DFT results

r2SCAN run on TcIr [Pmma] finished: magnetization M = 0.00 μB/atom
r2SCAN run on Th2MgCu2P4 [R-3m] finished: magnetization M = 0.00 μB/atom
r2SCAN run on SrSmO(BO3) [P-6m2] (remark: 4f moments left out) finished: magnetization M = 0.00 μB/atom
r2SCAN run on skutterudite rhodium triantimonide finished: magnetization M = 0.00 μB/atom
r2SCAN run on hafnium trihydride [Pm-3n] finished: magnetization M = 0.00 μB/atom
r2SCAN run on BaCu2Ge2 [I4/mmm] finished: magnetization M = 0.00 μB/atom
PBEsol run on SrZrWN3 [P3m1] finished: magnetization M = 0.00 μB/atom
HSE06 run on AgBiP2S6 [C2] finished: magnetization M = 0.00 μB/atom
r2SCAN run on Li2MgPt2Al3 [P-4m2] finished: magnetization M = 0.00 μB/atom
r2SCAN run on Ti4CuP [P4/mcc] finished: magnetization M = 0.00 μB/atom
r2SCAN run on TlAgSb2Te4 [C2/m] finished: magnetization M = 0.00 μB/atom
r2SCAN+rVV10 run on KBrCl2 [Pbca] finished: magnetization M = 0.00 μB/atom
r2SCAN run on LaCoC2 [Amm2] finished: magnetization M = 0.00 μB/atom
HSE06 run on Li2TeS3 [P2_1/c] finished: magnetization M = 0.00 μB/atom
r2SCAN run on fcc ruthenium monohydride finished: magnetization M = 0.00 μB/atom
r2SCAN run on KLaSn [P4/nmm] finished: magnetization M = 0.00 μB/atom
r2SCAN run on RbLuZnF6 [F-43m] finished: magnetization M = 0.00 μB/atom
r2SCAN+rVV10 run on Sr3PtZn2Ge3 [P-6m2] (remark: the magnetic order is undecided) finished: magnetization M = 0.00 μB/atom
r2SCAN run on YReB4 [Pbam] finished: magnetization M = 0.00 μB/atom
r2SCAN run on α-aluminum arsenate finished: magnetization M = 0.00 μB/atom
r2SCAN+rVV10 run on BeAl2Se4 [Fd-3m] finished: magnetization M = 0.00 μB/atom
PBE run on YZn12 [I4/mmm] finished: magnetization M = 0.00 μB/atom
r2SCAN run on SmRhSi3 [I4mm] (remark: 4f moments left out) finished: magnetization M = 0.00 μB/atom
r2SCAN+rVV10 run on Pb2SnF6 [P-1] finished: magnetization M = 0.00 μB/atom
r2SCAN run on thorium diantimonide [P4/nmm] finished: magnetization M = 0.00 μB/atom
r2SCAN run on La3YSi4 [Amm2] finished: magnetization M = 0.00 μB/atom
r2SCAN run on KLu2Zn4Ge2 [P-3m1] finished: magnetization M = 0.00 μB/atom
r2SCAN+U run on Sr2CoSbO6 [P-1] finished: magnetization M = 0.00 μB/atom
HSE06+D3 run on ZnIn2Se4 [P3m1] finished: magnetization M = 0.00 μB/atom
r2SCAN run on RbCdScTe3 [R3m] finished: magnetization M = 0.00 μB/atom
r2SCAN run on MgPd4Al2Si [P4/mmm] finished: magnetization M = 0.00 μB/atom
PBEsol run on LiNi2Sn2 [P-6m2] finished: magnetization M = 0.00 μB/atom